First-principles data

bare Ru(0001), reaction Hf(NMe2)4 → Hf(NMe2)3* + NMe2* (Hf(NMe2)4 = tetrakis(dimethylamido)hafnium) at a full inhibitor layer of HCOOH (bound by HCOOH → CHO2* + ½ H2; 7.6 per nm²), less one molecule per cell,, 1.57 nm² cell
functional: r²SCAN+rVV10
remark: not checked against measurements; the inhibitors move aside, over an unknown barrier
transition-state energy referenced to the reactants at infinite separation: 0.12 eV
activation barrier relative to the adsorbed state: 1.07 eV
change in transition-state energy on inhibition, inhibited minus uninhibited, most favourable site on each surface: 3.31 eV
reaction energy to the adsorbed products, relative to the separated reactants: -0.91 eV

α-quartz SiO2 [P3221], Au at the Si position, q = 0, S = 1/2, approximately C1 symmetry
functional: DD-PBE0 on HSE06 geometries
total spin-up minus spin-down population of the Au atoms: 0.27 electrons
total spin-up minus spin-down population of the O atoms: 0.74 electrons
total spin-up minus spin-down population of the Si atoms: -0.01 electrons

amorphous Si2N2O slab bearing NH2 (1.7 nm⁻²), OH (3.4 nm⁻²) and NH (3.4 nm⁻²), reaction O-H* + GeCl4 → O-GeCl3* + HCl, A = 1.18 nm² per cell
functional: r²SCAN+rVV10
remark: this method missed its lab check on barriers; its edge-sharing tetrahedra may be unusually reactive; one patch of a glass that a learned potential made; the slab has a lower form
transition-state energy referenced to the reactants at infinite separation: 0.05 eV

amorphous InGaZnO4 of low density (5.53 g/cm³), O atom (bonded to 2 In and 1 Zn; 3.30 Å from the defect) at interstitial H (charge +1; as a hydroxyl; nearest metals Ga at 2.5 Å, In at 2.7 Å, In at 2.7 Å, In at 2.8 Å and Zn at 3.1 Å)
functional: DFT-r2SCAN
remark: such values missed their lab check; a learned potential made the glass
C_Q (e²qQ/h) of ¹⁷O: 5.54 MHz
asymmetry parameter η of the electric field gradient tensor: 0.21

isolated Al⁰–W⁰ atom pair, spin-polarized (unrestricted), lowest state found
functional: scalar-relativistic ωB97M-V
remark: unlike r2SCAN's
number of spin-up minus spin-down electrons with the atoms 1.1 Å apart: 1

SiH4 adsorbed on the clean m-WO3(001) surface, coverage 0.92 per nm², reacted: split into SiH3 (on O) and H (on O), 1 Si-H bond opened
functional: rev-vdW-DF2//r²SCAN+rVV10
remark: not checked against measurements; electrons probably enter the slab's conduction band, so it's sensitive to the cell and method; other products may be lower
reactive adsorption energy E_ads vs. gas-phase adsorbate (more negative = stronger binding): -1.65 eV

CH2CCHC(CH2)OH* dissociation to CH2CCHC(CH2)O* + H* at the (111) surface of molybdenum
functional: non-spin-polarized r²SCAN+rVV10//rev-vdW-DF2 in VASP
remark: the same calculation in rev-vdW-DF2 missed its lab check; these minima needn't be the lowest
forward activation energy from the local minimum immediately preceding the transition state: 0.169 eV
intrinsic reverse barrier from the local minimum adjoining the transition state on the product side: 1.361 eV

bare (0001)-oriented cobalt surface, N atom (in C6H15NSi; bonded to 2 C and Si) of reacted SiH3(NiPr2) (split into C6H15NSi (on Co) and 2 × H (on Co)), coverage = 1.19/nm2
functional: r²SCAN ΔSCF on r²SCAN+rVV10 geometries
remark: its lab check passed, but had no case like this; other products may be lower; the hole is probably overscreened in this small cell
N 1s binding energy (referenced to the Fermi level, calibrated to one measured line): 398.27 eV

the aqueous cleavage of the Si-N bond of Si(NH2)3-NH2 (a cluster model of silicon nitride) by H2PO4⁻, 3 further explicit waters, etchant at 1 mol/L, associative path
functional: ωB97M-V/C-PCM//B3LYP-D4
remark: this method missed its lab check; ωB97M-V's Si-N barriers are far below those from measured etch rates
effective activation Gibbs energy at 25 °C (maximum rise above the lowest preceding minimum, reactants included): 47.0 kJ mol⁻¹
log10 of the reaction rate per bond in 1/s from the Eyring equation at 25 °C with 1 M etchant: 4.6

face-centered cubic Rh, geometry optimized at the r²SCAN level
functional: r²SCAN + SOC
Fermi velocity averaged over the Fermi surface: 6.73 ×10⁵ m/s

the gas-phase reaction SiCl3(SH) → SiCl3 + SH
functional: PBE0-D3(BJ)
interatomic distance from silicon to the sulfur atom of the leaving ligand in the reactant: 2.105 angstrom
overall Wiberg-Mayer bond order between the leaving ligand and the rest of the complex: 0.98
inverse compliance constant of the breaking bond: 265 N/m
net charge on the dissociating ligand in the undissociated reactant from Bader analysis: -0.64 e
electronic bond dissociation energy without fragment relaxation: 373 kJ mol⁻¹

clean Si0.5Ge0.5(001)-2×1, strained to the lattice of Si (−2.0%), reaction GeH4(g) → GeH3* + H* (dissociative adsorption) at the two atoms of one dimer (bare Si and bare Si), 2.36 nm² cell
functional: RPBE//r²SCAN+rVV10
remark: r2SCAN+rVV10 missed its lab check on barriers; one random arrangement of the alloy
E_a from the adsorbed state: 0.36 eV
apparent barrier referenced to separated reactants: 0.46 eV
E_a,rev: 2.12 eV
overall energy barrier (largest rise from any state to a later one): 0.46 eV

hexagonal CaNi4B [P6/mmm], geometry optimized at the r²SCAN level
functional: r²SCAN + Boltzmann transport with a constant relaxation time
remark: this method missed its lab check on Hall coefficients for a constant mean free path
ordinary Hall effect (OHE) coefficient in a weak a-axis magnetic field at 295 K (negative for electrons): -3.71 ×10⁻¹⁰ m³/C
normal Hall coefficient at 295 K in a weak magnetic field parallel to c (negative for n-type conduction): 0.918 ×10⁻¹⁰ m³/C
direction-averaged ordinary low-field Hall coefficient R_H at 295 K (negative for electrons): -2.17 ×10⁻¹⁰ m³/C

Si(100)-(2×1), with one OH and one H on each dimer, and every OH on the same side of the row, reaction O-H* + AlMe3 → O-AlMe2* + CH4 (first ligand exchange), 1.18 nm² cell
functional: r²SCAN+rVV10
out-of-plane dipole moment change per cell from the starting surface to the transition state (outward positive): -0.06 e Å
Hirshfeld (stockholder) charge of the reacting H atom in the transition structure: 0.10 e
Hirshfeld (stockholder) charge of the reacting Al atom in the transition structure: 0.47 e
Hirshfeld (stockholder) charge of the reacting C atom in the transition structure: -0.23 e
shift in the cell's dipole toward the vacuum after the step and purge of any gaseous product, referenced to the pre-step surface: -0.22 e Å

gas-phase dissociative ionization e⁻ + Mo(NtBu)2 → Mo(NtBu) + NtBu⁺ (rearranged) + 2 e⁻
functional: r²SCAN-D4//ωB97X-D3(BJ)
remark: not checked against measurements; a ground state's spin is unsure
reaction threshold energy from thermochemistry at 0 K: 10.95 eV

dissociation of MoF2* into MoF* and F* on Si-terminated hexagonal MoSi2(10-11)
functional: optB88-vdW//rev-vdW-DF2
remark: the same calculation in rev-vdW-DF2 missed its lab check; the saddle has no imaginary mode on a rigid slab; the surface itself rearranges; the saddle is mainly another motion than the bond's breaking
energy barrier for the surface reaction from the adsorbed initial state: 0.36 eV